{"formula": "Nb(110) slab, initially bare, with N surface coverage of 19.6 atoms per square nanometre", "case": "0.92 nm² supercell", "xc": "r2SCAN+rVV10", "remark": "from a provisional projection", "avg. ICOHP (Nb–Nb back bonds, intact), before modification, surface Nb binding 3 added N [eV]": -1.99, "mean ICOHP of remaining niobium–niobium back bonds after the modification at surface Nb attached to 3 added N [eV]": -1.15}